Q: What does r2SCAN give for Mo4ZnAlC2 (space group P-6m2)?
A: The density of states at the Fermi level is 0.43 per eV per atom.

Q: What does r2SCAN give for Au2V6CN (space group P4/mmm)?
A: The density of states at the Fermi level is 0.42 per eV per atom.

Task: estimate the r2SCAN result for Ga8MnZr2 (space group P4/mmm).
Answer: density of states at the Fermi level 0.33 per eV per atom

Task: estimate the r2SCAN result for K4NaF6 (space group R-3c).
Answer: density of states at the Fermi level 0.93 per eV per atom

Q: What does r2SCAN give for Ba2Pd4AlSn (space group P-3m1)?
A: The density of states at the Fermi level is 0.54 per eV per atom.

Task: estimate the r2SCAN result for Nd2Re3Si5 (space group P4/mnc).
Answer: density of states at the Fermi level 0.36 per eV per atom

Q: What does r2SCAN+rVV10 give for AlY2Sb (space group Amm2)?
A: The density of states at the Fermi level is 0.52 per eV per atom.

Task: estimate the r2SCAN result for Ni2YCaAs2 (space group P-3m1).
Answer: density of states at the Fermi level 0.28 per eV per atom